Simulation summary

r2SCAN gives CaGa4La (Immm, orthorhombic) a width of hyperbolic range of 0.04 eV and a mean interband ε2 from 800 to 2500 nm of 29.
r2SCAN gives Ge2PdRhY (P4/nmm, tetragonal) a width of hyperbolic range of 0.00 eV and a mean interband ε2 from 800 to 2500 nm of 33.
r2SCAN gives NaRbTl4 (P6/mmm, hexagonal) a width of hyperbolic range of 0.61 eV and a mean interband ε2 from 800 to 2500 nm of 22.
r2SCAN gives Mg2Ir3Sn (R-3m) a width of hyperbolic range of 0.00 eV and a mean interband ε2 from 800 to 2500 nm of 51.
r2SCAN predicts that Y5Ir4Au (P4/mmm) has a width of hyperbolic range of 0.00 eV and a mean interband ε2 from 800 to 2500 nm of 48.
r2SCAN predicts that Au3Ba4Ge (Pmm2, orthorhombic) has a width of hyperbolic range of 0.00 eV and a mean interband ε2 from 800 to 2500 nm of 23.
r2SCAN gives Ag5BaCa4 (P4/mmm, tetragonal) a width of hyperbolic range of 0.00 eV and a mean interband ε2 from 800 to 2500 nm of 13.
r2SCAN predicts that GaLa2Ni4Sn3 (P-4m2, tetragonal) has a width of hyperbolic range of 0.00 eV and a mean interband ε2 from 800 to 2500 nm of 26.
r2SCAN predicts that Ga4PtRh3Y2 (P-4m2, tetragonal) has a width of hyperbolic range of 0.00 eV and a mean interband ε2 from 800 to 2500 nm of 41.
r2SCAN gives Mg5Ag3In (P63/mcm) a width of hyperbolic range of 0.00 eV and a mean interband ε2 from 800 to 2500 nm of 58.
r2SCAN predicts that Ba2Ga3In6 (P-62m, hexagonal) has a width of hyperbolic range of 0.00 eV and a mean interband ε2 from 800 to 2500 nm of 43.
r2SCAN+rVV10 predicts that PdPtBi4 (P21/c) has a width of hyperbolic range of 0.00 eV and a mean interband ε2 from 800 to 2500 nm of 56.
r2SCAN gives Ag2Yb3 (P4/mbm, tetragonal) a width of hyperbolic range of 0.00 eV and a mean interband ε2 from 800 to 2500 nm of 50.
r2SCAN gives Ag5Al4 (I4/mmm, tetragonal) a width of hyperbolic range of 0.00 eV and a mean interband ε2 from 800 to 2500 nm of 59.
r2SCAN gives Cu3Pd4Sb2 (C2/m, monoclinic) a width of hyperbolic range of 0.00 eV and a mean interband ε2 from 800 to 2500 nm of 37.
r2SCAN predicts that Sc4Rh5Ga (P4/mmm) has a width of hyperbolic range of 0.00 eV and a mean interband ε2 from 800 to 2500 nm of 49.
r2SCAN gives Ag2La8Sn (C2/m, monoclinic) a width of hyperbolic range of 0.00 eV and a mean interband ε2 from 800 to 2500 nm of 52.
r2SCAN gives Ga5In3Sr2 (P-4m2, tetragonal) a width of hyperbolic range of 0.00 eV and a mean interband ε2 from 800 to 2500 nm of 32.
r2SCAN predicts that CuIr3La2Sn4 (P-4m2, tetragonal) has a width of hyperbolic range of 0.00 eV and a mean interband ε2 from 800 to 2500 nm of 39.
r2SCAN gives CaPtSrZn (Amm2, orthorhombic) a width of hyperbolic range of 0.00 eV and a mean interband ε2 from 800 to 2500 nm of 27.
r2SCAN predicts that Ca2NiAu3Ga4 (P-4m2) has a width of hyperbolic range of 0.00 eV and a mean interband ε2 from 800 to 2500 nm of 43.
r2SCAN gives La3Pd3Zn (Cmcm, orthorhombic) a width of hyperbolic range of 0.00 eV and a mean interband ε2 from 800 to 2500 nm of 43.
r2SCAN predicts that InSn4 (Cmmm, orthorhombic) has a width of hyperbolic range of 0.00 eV and a mean interband ε2 from 800 to 2500 nm of 56.
r2SCAN gives La4CuN (Pmmn) a width of hyperbolic range of 0.00 eV and a mean interband ε2 from 800 to 2500 nm of 33.
r2SCAN predicts that Al3Hf12Ti (P4/mmm, tetragonal) has a width of hyperbolic range of 0.00 eV and a mean interband ε2 from 800 to 2500 nm of 53.
r2SCAN predicts that Pd5PtY6 (Cmmm, orthorhombic) has a width of hyperbolic range of 0.00 eV and a mean interband ε2 from 800 to 2500 nm of 7.9.
r2SCAN predicts that CaPt2Sc2 (I4/mmm, tetragonal) has a width of hyperbolic range of 0.00 eV and a mean interband ε2 from 800 to 2500 nm of 25.
r2SCAN gives Au4PdSc5 (P4/mmm, tetragonal) a width of hyperbolic range of 0.00 eV and a mean interband ε2 from 800 to 2500 nm of 16.
r2SCAN gives Au6Ga3Sr2 (R-3c, rhombohedral) a width of hyperbolic range of 0.00 eV and a mean interband ε2 from 800 to 2500 nm of 53.
r2SCAN predicts that HfTaC2 (R-3m) has a width of hyperbolic range of 0.00 eV and a mean interband ε2 from 800 to 2500 nm of 12.
r2SCAN predicts that Ga2VZr6 (P-62m, hexagonal) has a width of hyperbolic range of 0.00 eV and a mean interband ε2 from 800 to 2500 nm of 45.
r2SCAN predicts that Zr2Si (I4/mmm) has a width of hyperbolic range of 0.00 eV and a mean interband ε2 from 800 to 2500 nm of 34.